compound  system  theory  remark  electronic reaction energy [eV]  reaction free energy with each gas at 1 bar (200 °C) [eV]  reaction free energy with each gas at 1 bar (300 °C) [eV]  reaction free energy with each gas at 1 bar (400 °C) [eV]
reaction of MoCl5(g) with 5/2 Al(CH3)3(g) to give Mo(s), 5/2 Al(CH3)2Cl(g) and 5/2 CH3Cl(g)  -  optB88-vdW//rev-vdW-DF2  this method missed its lab check, putting depositions too far uphill  -1.65  -2.41  -2.58  -2.73
the reaction Rh(cod)Cp(g) + 69/4 O2(g) → Rh(s) + 13 CO2(g) + 17/2 H2O(g)  cod: 1,5-cyclooctadiene  optB88-vdW//rev-vdW-DF2  this method missed its lab check, putting depositions too far uphill  -71.87  -73.55  -73.99  -74.43
reaction Ru(EtCp)(dmpd)(g) + 22/3 H2(g) → Ru(s) + 16/3 C2H4(g) + 10/3 CH4(g)  dmpd: 2,4-dimethylpentadienyl  r²SCAN+rVV10//rev-vdW-DF2  this method missed its lab check, putting depositions too far uphill  -1.84  -2.34  -2.62  -2.87
reaction Ir(MeCp)(cod)(g) + 14 HCOOH(g) → Ir(s) + 28 CO(g) + 47/2 H2(g)  cod: 1,5-cyclooctadiene  optB88-vdW//rev-vdW-DF2  this method missed its lab check, putting depositions too far uphill  32.23  1.71  -3.37  -8.49